LuF3 (P-3m1) was studied in GW (G₀W₀@PBE) (remark: doubtful), where its calculated band-gap energy equals 7.3 eV.

Within HSE06@PBE, Sr2HfSnO6 (I4/m) (-1.5% biaxial strain in the (001) plane) is found to have a calculated band-gap energy of 6.2 eV.

trigonal TaSiCSn (#156) (pressurized to 20 GPa) was studied in RPBE, where its calculated band-gap energy equals 0.0 eV.

Within HSE06@PBE, monoclinic ordered K₀.₅Na₀.₅HO (#6) (fixed RbNaH₂O₂ cell) is found to have a calculated band-gap energy of 4.4 eV.

Within GFN1-xTB (tight binding), monoclinic PbSi₃C₄ (#8) (fixed SnSi₃C₄ cell) is found to have a calculated band-gap energy of 2.6 eV.

Within PBE+D3(BJ), trigonal ordered In₀.₂₅Ga₀.₇₅Se₀.₇₅S₀.₂₅ (#156) (biaxially strained by +2.4% in the (0001) plane, cell otherwise fixed) is found to have a calculated band-gap energy of 0.4 eV.

rock-salt PbTe (Fm-3m) (-2% biaxial strain in the (001) plane) was studied in GW (G₀W₀@PBEsol), where its calculated band-gap energy equals 0.9 eV. Experiment gives unstrained PbTe (cubic, Fm-3m) a band gap of 0.31 eV (298 K).

Within WC, rhombohedral Ru₂CoPdSi₈ (#160) (pressurized to 3 GPa) is found to have a calculated band-gap energy of 0.0 eV.